Computed values

According to hybrid DFT (HSE06), In6N3PAs2 (P31m) (at 2 GPa) has an electronic DOS in a window of about ±0.4 eV centered on the Fermi energy of 0.096 states/eV per atom.
According to PET-OMat-S (machine-learned potential), NiCuP2 (nickel copper phosphide) (P-3m1, No. 164) has a lowest zone-center optical phonon frequency (negative if imaginary) of 85.14 1/cm.
According to DFT (PBEsol), the Pt-Pd-Ag-Ga compound PtPdAgGa (P4mm, No. 99) (lattice parameters set to PtPdAgAl values) has an ab-plane ρ × λ of 13.13 10⁻¹⁶ Ω m² and a ρλ figure of merit for c-axis transport of 9.036 10⁻¹⁶ Ω m².
According to HISS, Lu2InSn3O6 (lutetium indium tin oxide) (C2/m, No. 12) has an atomic volume of 16.2 Å³/atom.